Calculated properties

Ni2AuSn4 [R-3m, No. 166], In_Au center, substitution level 1/4
functional: DFT-LDA
remark: doubtful: it includes the strain energy of another functional's geometry
substitution energy: 0.65 eV

MgPtPd2 [P4/mmm, No. 123], Au_Pd center, substitution level 1/16
functional: PET-OMAD-S (machine-learned potential)
substitution energy: -0.03 eV

Li3ClI2 [Imm2, No. 44], Te_I center, substitution level 1/10
functional: HSE06 hybrid DFT
substitution energy: 2.31 eV

chalcopyrite ZnGeP2, Si_Zn center, substitution level 1/8
functional: HSE06 hybrid DFT
remark: doubtful: it includes the strain energy of another functional's geometry
substitution energy: 2.52 eV

ZrCuGe [I4/mmm], In substituting for Ge, 1 in 10
functional: DFT-LDA
remark: doubtful: it includes the strain energy of another functional's geometry
substitution energy: 1.60 eV

Sn4SSe7, Sb substituting for Se (site 7 of 7) in a sheet, 1 in 21
functional: r2SCAN meta-GGA
remark: doubtful
substitution energy: 1.88 eV

Cd2Zn2S3Te [Pm, No. 6], Al_Zn center (next to 3 S and 1 Te), substitution level 1/8
functional: DFT-LDA
substitution energy: 0.44 eV

Y4GaTeSe2 [P2/m], Al substituting for Ga, 1 in 4
functional: r2SCAN+rVV10
substitution energy: 1.02 eV

Li2MgCl4 [Cmmm, No. 65], Sb_Mg center, substitution level 1/4
functional: r2SCAN meta-GGA
substitution energy: 5.81 eV

L12 Fe3Ga, Pd_Fe center, substitution level 1/24
functional: DFT (PBEsol)
substitution energy: 0.01 eV

Na2YBiTe4 [P2/m, No. 10], Pb_Bi center, substitution level 1/4
functional: MS0
remark: doubtful: it includes the strain energy of another functional's geometry
substitution energy: 0.43 eV

Ba2ScAsO6 [Fm-3m], Sn substituting for As, 1 in 4
functional: r2SCAN+rVV10
substitution energy: 0.50 eV

Ag2Ga2STe3 [C2, No. 5], As_Te center (site 1 of 2), substitution level 1/12
functional: HSE06 hybrid DFT
remark: doubtful: it includes the strain energy of another functional's geometry
substitution energy: 1.20 eV

Sc4Ir7Ge6 [Im-3m], Ga substituting for Ge, 1 in 12
functional: DFT-LDA
remark: doubtful: it includes the strain energy of another functional's geometry
substitution energy: 0.25 eV

Sc2NO [R-3m, No. 166], W_Sc center, substitution level 1/26
functional: optB88-vdW
remark: doubtful: it includes the strain energy of another functional's geometry
substitution energy: 4.47 eV

WMo3S6Te2 [P3m1, No. 156], Fe_Mo center (site 1 of 3), substitution level 1/9
functional: rVV10
substitution energy: 2.75 eV